First-principles data

A C atom (in C4H10Ga; bonded to 3 H and C; C-C 1.53 Å) of reacted GaEt3 (split into C4H10Ga (on Al and O) and C2H5 (on Al)) on Al2O3(0001) (α phase, clean surface) (adsorbate coverage of 0.73 per nm²) was studied in r2SCAN ΔSCF on r2SCAN+rVV10 geometries (remark: not checked against measurements; other products may be lower), where its core-level C 1s binding-energy shift (relative to C bonded to 3 H and C in gaseous GaEt3) equals 0.64 eV, its initial-state part of the C 1s shift (relative to C bonded to 3 H and C in gaseous GaEt3) equals 1.75 eV and its final-state (screening) part of the C 1s shift (relative to C bonded to 3 H and C in gaseous GaEt3) equals -1.11 eV.
A C atom (bonded to O and Co, and to Ti of the surface) of intact adsorbed CoCp(CO)2 on clean TiN(100) (adsorbate coverage of 0.86 per nm²) was studied in RPBE ΔSCF on r2SCAN+rVV10 geometries (remark: not checked against measurements; partly dissociated, with a bond stretched by over 18%), where its core-level C 1s binding-energy shift (relative to C bonded to O and Co in gaseous CoCp(CO)2, after adding the adsorbate-free surface's work function) equals -4.12 eV.
Within r2SCAN ΔSCF, Mg on Si's site next to interstitial H in 4H-SiC [P63mc] (4H polytype, charge -1, on the Si site with 4 C at 1.88 to 1.89 Å, atom: C with 3 Si at 1.80 to 1.83 Å and 1 Mg at 2.00 Å, 2.0 Å from the defect) (remark: such values missed their lab check) is found to have a core-level C 1s binding-energy shift (relative to the same site in the perfect crystal) of -1.59 eV, a core-level C 1s binding-energy shift (relative to the mean over C's sites in the perfect crystal) of -1.61 eV, an initial-state part of the C 1s shift (relative to the same site in the perfect crystal) of -1.60 eV and a final-state (screening) part of the C 1s shift (relative to the same site in the perfect crystal) of 0.01 eV.
Within RPBE ΔSCF on r2SCAN+rVV10 geometries, a C atom (in C4H4S; bonded to H, C and S, and to Ru of the surface) of reacted thiophene (rearranged) on pristine Ru(0001) (adsorbate coverage of 0.99 per nm²) (remark: not checked against measurements; other products may be lower) is found to have a core-level C 1s binding-energy shift (relative to C bonded to H, C and S in gaseous thiophene, after adding the adsorbate-free surface's work function) of -1.56 eV.
A C atom (in C10H14IrO4; bonded to O and 2 C; one of 4 alike) of the adsorbed product of the step Si-H* + Ir(acac)3 → Si-Ir(acac)2* + Hacac on H-terminated Si(100)-(2×1) (one H per dimer atom) (adsorbate coverage of 0.85 per nm²) was studied in HSE06 ΔSCF on r2SCAN+rVV10 geometries (remark: not checked against measurements; the product may have lower forms; less sure, as electrons probably drifted into a level that the hole pulls down), where its core-level C 1s binding-energy shift (relative to C bonded to O and 2 C in gaseous Ir(acac)3) equals -0.22 eV.
A C atom (in C9H15Pt; bonded to 3 H and Pt; 5.4 Å above the adsorbate-free surface's top heavy atom) of the adsorbed product of the step Pt(MeCp)Me3 → C9H15Pt* + H* (Pt(MeCp)Me3 dissociates at a C-H bond of the ring's methyl) on 0.25 ML O(fcc)/Ir(111)-(2×2) (adsorbate coverage of 0.98 per nm²) was studied in PBEsol ΔSCF on r2SCAN+rVV10 geometries (remark: not checked against measurements; the product may have lower forms; a charge-transfer final state, so the main line may lie higher), where its core-level C 1s binding-energy shift (relative to C bonded to 3 H and Pt in gaseous Pt(MeCp)Me3, after adding the adsorbate-free surface's work function) equals 0.46 eV.
A C atom (in C4H9AlO; bonded to O and 2 C) of the adsorbed product of the step O-AlMe(OiPr)* + H → O-AlMe(OCMe2)* + H2 (earlier: AlMe2(OiPr) monomer binds at O-H and loses Me as CH4) on α-cristobalite SiO2(101) with 4.9 single silanols per nm² (coverage 0.61 per nm²) was studied in PBEsol ΔSCF on r2SCAN+rVV10 geometries (remark: not checked against measurements; the product may have lower forms; about the mean of a spin-split line), where its core-level C 1s binding-energy shift (relative to C bonded to H, O and 2 C in gaseous AlMe2(OiPr)) equals -0.61 eV.
Within HSE06 ΔSCF on r2SCAN+rVV10 geometries, a C atom (in C2H6ClSi; bonded to 3 H and Si; one of 2 alike) of the adsorbed product of the step N-H* + SiMe3Cl → N-SiMe2Cl* + CH4 on β-Si3N4 (0001) with surface densities of 6.0 nm⁻² for NH2 and 6.0 nm⁻² for NH (adsorbate coverage of 0.67 per nm²) (remark: not checked against measurements; the product may have lower forms) is found to have a core-level C 1s binding-energy shift (relative to C bonded to 3 H and Si in gaseous SiMe3Cl) of -1.63 eV.